First-principles data

The etch step *ReF5 + *F → ReF6(g) (the Re is an adatom, and takes F from the terrace) on Re(0001) with its terrace covered by 3.8 F per nm² (1.05 nm² supercell) was studied in r2SCAN+rVV10 (remark: not checked against measurements; a higher saddle may lie on the way), where its forward activation energy equals 1.39 eV.

Within RPBE//r2SCAN+rVV10, the etch step (*O)2SiF2 + H2S(g) → (*O)SiF2(SH) + *OH (H2S breaking the Si-O back bond; once the site has reacted with 1 HF) on amorphous SiO2 surface with a coverage of 4.1 OH/nm² (cleavage of the 1.61 Å bond of the Si initially coordinated by F at 1.57 and 1.58 Å and O at 1.60 and 1.61 Å, cell area 1.45 nm²) (remark: r2SCAN+rVV10 missed its lab check on barriers; one patch of a glass that a learned potential made; one site of one small amorphous model; the surface is metastable, as it has a lower form) is found to have an E_act (adsorbed reactants → TS) of 1.83 eV, a transition-state energy relative to the separated reactants of 1.73 eV and a reverse barrier of 1.32 eV.

Within optB88-vdW//r2SCAN+rVV10, the reaction O-H* + MoO2(acac)2 → O-MoO(OH)(acac)2* (MoO2(acac)2 = bis(acetylacetonato)dioxomolybdenum) on amorphous Ta2O5 with 4.7 OH per nm² (1.27 nm² cell) (remark: r2SCAN+rVV10 missed its lab check on barriers; one patch of a glass that a learned potential made; the slab has a lower form) is found to have a surface reaction barrier starting from the adsorbed state of 1.11 eV and a transition-state energy relative to the separated reactants of -0.98 eV.

Within optB88-vdW//r2SCAN+rVV10, the reaction [C4H9S]* + Hf(OtBu)4 → OtBu* + [C4H9S]Hf(OtBu)3 (Hf(OtBu)4 = tetrakis(tert-butoxo)hafnium) at a full inhibitor layer of butanethiol (bound by BuSH + OH* → C4H9S* + H2O; 3.3 per nm²) on OH-terminated amorphous HfO2 (6.7 OH nm⁻²) (surface cell area 1.19 nm²) (remark: not checked against measurements; crowded by its periodic images; from a constrained structure, not a true saddle; one patch of a glass that a learned potential made) is found to have a surface reaction barrier starting from the adsorbed state of 1.98 eV.

The reaction NMe2* → NMe* + CH3* (ligand's decomposition on a metal; following HNMe2 → NMe2* + H) on Ru(0001) clean surface (1.01 nm² supercell) was studied in RPBE//r2SCAN+rVV10 (remark: a lower path may exist), where its activation energy barrier (Ea) equals 1.43 eV and its reverse barrier equals 2.22 eV.

The reaction AsH2C(CH3)3(g) → AsHC(CH3)3* + H* (dissociative adsorption; AsHC(CH3)3 goes to the Si atom and H to the Ge atom) at the two atoms of one dimer (bare Si and bare Ge) on H-terminated Si(001)-(2×1) except at the reaction site (2.36 nm² supercell) was studied in r2SCAN+rVV10 (remark: this method missed its lab check on barriers), where its barrier height referenced to the adsorbed state equals 0.55 eV, its transition-state energy relative to the separated reactants equals -0.83 eV and its reverse barrier equals 1.53 eV.

Within ωB97M-V//r2SCAN+rVV10, the ligand transfer F* + AlCl(CH3)2 → CH3* + AlFCl(CH3), which hands CH3 to a top Hf atom (originally bonded to 6 F) on HfF4(100) (1.52 nm² cell) (remark: r2SCAN+rVV10 missed its lab check on barriers; a higher saddle may lie on the way; a lower path may exist; the barrier may be largely the molecule's release from another site) is found to have an E(TS) − E(adsorbed state) of 1.21 eV, a transition-state energy relative to the separated reactants of -0.60 eV, a reverse activation energy from the adsorbed products of 0.96 eV and an effective barrier including desorption, defined as the largest rise from any state to a later state of 2.12 eV.

The reaction BCl3(g) → BCl2* + Cl* (dissociative adsorption) at the two atoms of one dimer (bare Si and bare Si) on otherwise Cl-passivated Si(001)-(2 × 1) surface (cell area 2.36 nm²) was studied in rev-vdW-DF2//r2SCAN+rVV10 (remark: r2SCAN+rVV10 missed its lab check on barriers; a barrierless path may exist), where its E_act (adsorbed reactants → TS) equals 0.09 eV, its transition-state energy relative to the separated reactants equals -0.23 eV, its reverse barrier equals 1.85 eV and its overall energy barrier (largest rise from any state to a subsequent one) equals 0.09 eV.